Compound; Case; Method; Remark; IR intensity gained per cell (single-line equivalent at equal height) [km/mol]
H-terminated Si(100)-(2×1) (one H per dimer atom); gain peak (mostly the antisymmetric deformation of CH3 bonded to Si) in the infrared difference spectrum (after less before, reacting groups only, field normal to the surface, 20 cm-1 line width) of the step Si-H* + SiMe3(NMe2) → Si-SiMe3* + HNMe2, supercell cross-section 1.2 nm²; r²SCAN+rVV10; "not checked against measurements; this method's intensities are noisy on Si and Ge, and weak ones by twofold or more; the product may have lower forms"; 6.0
a-SiO2 surface at a coverage of 4.1 OH/nm²; "gain peak (mostly the rock of CH3 bonded to N; the higher in wavenumber of 2 such) in the infrared difference spectrum (after less before, reacting groups only, field normal to the surface, 20 cm-1 line width) of the step O-H* + SiMe2(NMe2)2 → O-SiMe(NMe2)2* + CH4, supercell cross-section 1.5 nm²"; r²SCAN+rVV10; "not checked against measurements; one small patch, and a learned potential made the glass; the product may have lower forms"; 32
β-Si3N4(0001) with 6.0 NH2 and 6.0 NH per nm²; gain peak (mostly the N-H stretch of NH bonded to two Si) in the infrared difference spectrum (after less before, reacting groups only, field normal to the surface, 20 cm-1 line width) of the step N-H* + MoCl5 → N-MoCl4* + HCl, 1.5 nm² cell; r²SCAN+rVV10; "not checked against measurements; the product may have lower forms"; 37
H-terminated Ge(100)-(2×1) (one H per dimer atom); gain peak (mostly the umbrella of CH3 bonded to N) in the infrared difference spectrum (after less before, reacting groups only, field normal to the surface, 20 cm-1 line width) of the step Ge-H* + Hf(NMe2)4 → Ge-Hf(NMe2)3* + HNMe2, supercell cross-section 1.3 nm²; r²SCAN+rVV10; "not checked against measurements; this method's intensities are noisy on Si and Ge, and weak ones by twofold or more; the product may have lower forms"; 12